When a (10-11)-oriented intermetallic Sc<sub>4</sub>Ni<sub>2</sub>IrCu surface in R-3m (outermost layer Cu, subsurface Sc) is calculated with r2SCAN, the E<sub>vac</sub> − E<sub>F</sub> is 3.53 eV.